Within SCAN+rVV10, the neutral As self-interstitial in BaSbAsO6 (P312) (27-site supercell, all Δμ = 0 relative to the elemental phases) (remark: doubtful: it includes the strain energy of another functional's geometry) is found to have a defect formation energy of 4.04 eV. A neutral W interstitial in hP16-WB3 (P63/mmc) (48-atom cell, B-rich) was studied in MACE-MPA-0 (machine-learned potential), where its defect formation energy equals -0.12 eV. Within MACE-MPA-0 (machine-learned potential), a neutral Mo vacancy (next to 3 Se and 3 Te) in Mo2SSe2Te (P-6m2) (36-atom cell, from the pure elements) (remark: doubtful: it includes the strain energy of another functional's geometry) is found to have a defect formation energy of 2.69 eV. The neutral K self-interstitial in ordered Rb0.8K0.2F (Immm) (30-site supercell, all Δμ = 0 relative to the elemental phases) was studied in DFT-PBEsol, where its defect formation energy equals 2.89 eV. A neutral In monovacancy in InCu4Ti3 (P4/mmm) (32-site supercell, all Δμ = 0 relative to the elemental phases) was studied in r²SCAN+D3(BJ)-ATM, where its defect formation energy equals 2.46 eV. Within MS1, a neutral Pt vacancy in Zr2PtGa2 (P4/mbm) (30-atom cell, from the pure elements) (remark: doubtful: it includes the strain energy of another functional's geometry) is found to have a defect formation energy of 4.21 eV. Within DFT-HSE06, the neutral P self-interstitial in Ni2ScP2 (P-3m1) (30-site supercell, all Δμ = 0 relative to the elemental phases) (remark: doubtful: it includes the strain energy of another functional's geometry) is found to have a defect formation energy of 0.93 eV. A neutral O interstitial defect in ordered Ga0.4Al0.6N (C2/m) (40-site supercell, all Δμ = 0 relative to the elemental phases) was studied in DFT-HSE06 (remark: doubtful: it includes the strain energy of another functional's geometry), where its defect formation energy equals 1.71 eV.